DFT results

DFT-r2SCAN run on ScNiAl5Si (R3m) finished: magnetic moment per atom = 0.00 μB/atom